Computed values

## amorphous In-Ga oxide (In:Ga = 1:1), O atom (bonded to 1 In and 2 Ga; 3.71 Å from the defect) at interstitial H (charge +1; as a hydroxyl; nearest metals Ga at 2.3 Å, Ga at 2.4 Å, Ga at 2.7 Å, Ga at 2.8 Å and In at 2.9 Å)
HSE06 on r²SCAN geometries results
remark: such values missed their lab check; a learned potential made the glass
quadrupole coupling C_Q of ¹⁷O: 6.13 MHz

## amorphous In-Zn oxide (In:Zn = 1:2), O atom (bonded to 2 In and 2 Zn; 2.49 Å from the defect) at an O vacancy with two H 4.1 and 4.2 Å away (charge 0; as two H on metals; the missing O was bonded to 4 In; the metals nearest to the vacant site are In at 2.3 Å, In at 2.6 Å, In at 2.6 Å, In at 2.8 Å and Zn at 3.0 Å)
LAK on r²SCAN geometries results
remark: such values missed their lab check; a learned potential made the glass
quadrupole coupling C_Q of ¹⁷O: 2.74 MHz

## amorphous InGaO_x (In/Ga = 1/5), O atom (bonded to 1 In and 2 Ga; 3.31 Å from the defect) at an O vacancy with one H 3.2 Å away (charge -1; as H on metal; the missing O was bonded to 3 Ga; the metals nearest to the vacant site are Ga at 1.6 Å, In at 1.8 Å, Ga at 2.1 Å, Ga at 3.1 Å and Ga at 3.4 Å)
r2SCAN results
remark: such values missed their lab check; a learned potential made the glass; metals trap two of the electrons, and in HSE06 such forms are almost never as stable as charge +1
quadrupole coupling C_Q of ¹⁷O: 4.94 MHz
field-gradient asymmetry η: 0.80

## amorphous In-Ga-Zn oxide (In:Ga:Zn = 3:1:1), O atom (bonded to 1 In, 1 Ga and 1 Zn; 2.81 Å from the defect) at an O vacancy (charge 0; the missing O was bonded to 2 In and 2 Zn; nearest metals Zn at 1.5 Å, In at 1.9 Å, In at 2.3 Å, Zn at 2.3 Å and Zn at 3.5 Å)
LAK on r²SCAN geometries results
remark: such values missed their lab check; a learned potential made the glass; it may ionize in a larger cell; the sign means little, as η is near 1
quadrupole coupling C_Q of ¹⁷O: -2.68 MHz

## a-InGaZnO (In:Ga:Zn = 2:3:1), O atom (bonded to 2 In and 1 Ga; 3.02 Å from the defect) at an O vacancy holding one H (charge -1; as H on metal; the missing O was bonded to 1 In, 1 Ga and 1 Zn; nearest metals In at 1.8 Å, Zn at 2.1 Å, Ga at 2.3 Å, In at 3.2 Å and In at 3.3 Å)
LAK on r²SCAN geometries results
remark: such values missed their lab check; a learned potential made the glass; it may ionize in a larger cell; metals trap two of the electrons, and in HSE06 such forms are almost never as stable as charge +1; includes a lasting rearrangement of the glass
quadrupole coupling C_Q of ¹⁷O: 3.29 MHz

## amorphous InGaZnO4 (a-InGaZnO4), O atom (bonded to 2 In, 1 Ga and 1 Zn; 3.37 Å from the defect) at interstitial H (charge +1; as a hydroxyl; nearest metals Ga at 2.3 Å, In at 2.5 Å, Zn at 2.5 Å, In at 2.8 Å and In at 3.4 Å)
LAK on r²SCAN geometries results
remark: such values missed their lab check; a learned potential made the glass; includes a lasting rearrangement of the glass; the sign means little, as η is near 1
quadrupole coupling C_Q of ¹⁷O: -2.31 MHz

## a-InGaZnO (In:Ga:Zn = 2:1:2), O atom (bonded to 1 Ga and 2 Zn; 3.20 Å from the defect) at interstitial H (charge -1; as a hydroxyl; nearest metals Zn at 2.3 Å, Zn at 2.4 Å, In at 2.4 Å, Zn at 2.5 Å and Ga at 3.3 Å)
HSE06 on r²SCAN geometries results
remark: such values missed their lab check; a learned potential made the glass; it may ionize in a larger cell; metals trap two of the electrons, and in HSE06 such forms are almost never as stable as charge +1
quadrupole coupling C_Q of ¹⁷O: 5.03 MHz

## amorphous InGaO_x (In/Ga = 1/2), O atom (neighbours Ga at 2.02 Å (which has 4 O), In at 2.10 Å (5 O), Ga at 2.20 Å (5 O), In at 2.23 Å (5 O); 2.4 Å from the defect) at an O vacancy (charge 0; the missing O was bonded to 3 In and 1 Ga; nearest metals Ga at 1.8 Å, In at 2.0 Å, In at 2.0 Å, In at 2.8 Å and In at 3.6 Å)
LAK on r²SCAN geometries results
remark: such values missed their lab check; a learned potential made the glass
quadrupole coupling C_Q of ¹⁷O: 3.00 MHz
field-gradient asymmetry η: 0.77

## a-InGaZnO (In:Ga:Zn = 3:2:1), O atom (bonded to 4 In; 3.58 Å from the defect) at interstitial H (charge -1; as a hydroxyl; nearest metals In at 2.5 Å, In at 2.6 Å, Ga at 2.6 Å, In at 2.6 Å and In at 2.8 Å)
LAK on r²SCAN geometries results
remark: such values missed their lab check; a learned potential made the glass; it may ionize in a larger cell; metals trap two of the electrons, and in HSE06 such forms are almost never as stable as charge +1
quadrupole coupling C_Q of ¹⁷O: -2.61 MHz

## amorphous InGaO_x (In/Ga = 3/1), O atom (bonded to 3 In and 1 Ga at 1.89 to 2.24 Å), defect-free, quenched sample 8
LAK on r²SCAN geometries results
remark: such values missed their lab check; a learned potential made the glass
quadrupole coupling C_Q of ¹⁷O: 1.71 MHz

## a-InGaZnO (In:Ga:Zn = 1:2:1), O atom (bonded to 1 In and 2 Ga at 1.80 to 2.35 Å), defect-free, quenched sample 5
r²SCAN with semicore states results
remark: such values missed their lab check; a learned potential made the glass
quadrupole coupling C_Q of ¹⁷O: 5.81 MHz

## amorphous Ga-Zn oxide (Ga:Zn = 1:5), O atom (bonded to 4 Zn; 3.37 Å from the defect) at an O vacancy holding two H (charge +2; as one H on metal and a hydroxyl; the missing O was bonded to 1 Ga and 3 Zn; nearest metals Ga at 1.7 Å, Zn at 2.1 Å, Zn at 2.1 Å, Zn at 2.3 Å and Zn at 3.4 Å)
r2SCAN results
remark: such values missed their lab check; a learned potential made the glass; the sign means little, as η is near 1
quadrupole coupling C_Q of ¹⁷O: 2.43 MHz
field-gradient asymmetry η: 0.95

## amorphous InZnO_x (In/Zn = 1/3), O atom (bonded to 1 In and 3 Zn; 3.44 Å from the defect) at interstitial H (charge -1; as a hydroxyl; nearest metals Zn at 2.3 Å, Zn at 2.4 Å, Zn at 2.5 Å, Zn at 2.5 Å and Zn at 2.5 Å)
LAK on r²SCAN geometries results
remark: such values missed their lab check; a learned potential made the glass; it may ionize in a larger cell; metals trap two of the electrons, and in HSE06 such forms are almost never as stable as charge +1
quadrupole coupling C_Q of ¹⁷O: -3.62 MHz

## amorphous GaZnO_x (Ga/Zn = 5/1), O atom (bonded to 3 Ga and 1 Zn at 1.81 to 2.31 Å), defect-free, quenched sample 4
LAK on r²SCAN geometries results
remark: such values missed their lab check; a learned potential made the glass
quadrupole coupling C_Q of ¹⁷O: -3.36 MHz

## amorphous InZnO_x (In/Zn = 1/5), O atom (bonded to 1 In and 3 Zn; 3.46 Å from the defect) at interstitial H (charge +1; as a hydroxyl; nearest metals Zn at 2.3 Å, Zn at 2.4 Å, Zn at 2.8 Å, Zn at 2.8 Å and Zn at 2.8 Å)
HSE06 on r²SCAN geometries results
remark: such values missed their lab check; a learned potential made the glass
quadrupole coupling C_Q of ¹⁷O: 1.39 MHz

## a-InGaZnO (In:Ga:Zn = 2:1:3), O atom (bonded to 1 In and 3 Zn; 3.02 Å from the defect) at interstitial H (charge -1; as a hydroxyl; nearest metals Zn at 2.2 Å, In at 2.4 Å, In at 2.6 Å, Zn at 2.7 Å and Zn at 2.8 Å)
LAK on r²SCAN geometries results
remark: such values missed their lab check; a learned potential made the glass; it may ionize in a larger cell; metals trap two of the electrons, and in HSE06 such forms are almost never as stable as charge +1
quadrupole coupling C_Q of ¹⁷O: 1.49 MHz

## amorphous GaZnO_x (Ga/Zn = 2/1), O atom (bonded to 1 Ga and 3 Zn at 1.93 to 2.09 Å), defect-free, quenched sample 8
r²SCAN with semicore states results
remark: such values missed their lab check; a learned potential made the glass
quadrupole coupling C_Q of ¹⁷O: -1.41 MHz

## amorphous In-Zn oxide (In:Zn = 5:1), O atom (bonded to 4 In; 3.38 Å from the defect) (the lower in coupling of 2 such) at interstitial H (charge +1; as a hydroxyl; nearest metals Zn at 2.4 Å, In at 2.6 Å, In at 2.7 Å, In at 3.0 Å and In at 3.1 Å)
r2SCAN results
remark: such values missed their lab check; a learned potential made the glass
quadrupole coupling C_Q of ¹⁷O: -2.55 MHz
field-gradient asymmetry η: 0.21

## amorphous InGaO_x (In/Ga = 2/1), O atom (bonded to 3 In and 1 Ga; 2.96 Å from the defect) at interstitial H (charge +1; as a hydroxyl; nearest metals In at 2.5 Å, In at 2.6 Å, In at 2.8 Å, Ga at 2.9 Å and In at 3.0 Å)
HSE06 on r²SCAN geometries results
remark: such values missed their lab check; a learned potential made the glass; includes a lasting rearrangement of the glass
quadrupole coupling C_Q of ¹⁷O: -2.44 MHz

## a-InGaZnO (In:Ga:Zn = 1:1:2), O atom (bonded to 3 In; to 4 In without the defect; 2.98 Å from the defect) at an O vacancy holding one H (charge -1; as H on metal; the missing O was bonded to 2 In and 2 Zn; nearest metals Zn at 1.7 Å, Zn at 2.0 Å, In at 2.1 Å, In at 2.1 Å and In at 3.1 Å)
HSE06 on r²SCAN geometries results
remark: such values missed their lab check; a learned potential made the glass; it may ionize in a larger cell; metals trap two of the electrons, and in HSE06 such forms are almost never as stable as charge +1
quadrupole coupling C_Q of ¹⁷O: 5.71 MHz

## amorphous InZnO_x (In/Zn = 1/1), O atom (bonded to 3 In; 3.32 Å from the defect) at an O vacancy with one H 2.3 Å away (charge -1; as H on metal; the missing O was bonded to 1 In and 3 Zn; the metals nearest to the vacant site are In at 1.9 Å, Zn at 2.0 Å, Zn at 2.2 Å, Zn at 2.2 Å and In at 3.0 Å)
r2SCAN results
remark: such values missed their lab check; a learned potential made the glass; it may ionize in a larger cell; metals trap two of the electrons, and in HSE06 such forms are almost never as stable as charge +1
quadrupole coupling C_Q of ¹⁷O: 2.79 MHz
field-gradient asymmetry η: 0.31

## a-InGaZnO (In:Ga:Zn = 1:1:4), O atom (bonded to 2 In and 2 Zn; 2.90 Å from the defect) at an O vacancy holding two H (charge 0; as two H on metals; the missing O was bonded to 2 In and 2 Zn; nearest metals In at 2.0 Å, Zn at 2.1 Å, Zn at 2.2 Å, In at 2.9 Å and Ga at 3.1 Å)
LAK on r²SCAN geometries results
remark: such values missed their lab check; a learned potential made the glass
quadrupole coupling C_Q of ¹⁷O: -3.52 MHz

## amorphous GaZnO_x (Ga/Zn = 1/2), O atom (bonded to 1 Ga and 3 Zn; 3.34 Å from the defect) at an O vacancy holding one H (charge -1; as H on metal; the missing O was bonded to 3 Ga; nearest metals Ga at 1.5 Å, Ga at 1.9 Å, Ga at 2.0 Å, Zn at 2.5 Å and Zn at 3.4 Å)
HSE06 on r²SCAN geometries results
remark: such values missed their lab check; a learned potential made the glass; it may ionize in a larger cell; metals trap two of the electrons, and in HSE06 such forms are almost never as stable as charge +1
quadrupole coupling C_Q of ¹⁷O: 3.12 MHz

## a-InGaZnO (In:Ga:Zn = 1:4:1), O atom (bonded to 2 Ga and 1 Zn; 2.50 Å from the defect) at interstitial H (charge -1; as H on metal; nearest metals Ga at 1.6 Å, Zn at 1.8 Å, Ga at 2.8 Å, Ga at 2.9 Å and In at 3.1 Å)
HSE06 on r²SCAN geometries results
remark: such values missed their lab check; a learned potential made the glass; usually not the lowest form at this charge; includes a lasting rearrangement of the glass
quadrupole coupling C_Q of ¹⁷O: 5.24 MHz